Simulation summary

Q: What does DD-RSH-CAM give for vanadium replacing scandium in ordered Sc0.125Al0.875N (Cm, monoclinic) (atomically ordered alloy)?
A: The r_min(V–N), charge state q = +2 is 1.80 Å, the V off-site displacement, q = +2 is 0.05 Å, the r_min(V–N), charge state q = +1 is 1.86 Å, the V off-site displacement, q = +1 is 0.02 Å, the r_min(V–N), charge state q = 0 is 1.96 Å and the V off-site displacement, q = 0 is 0.01 Å.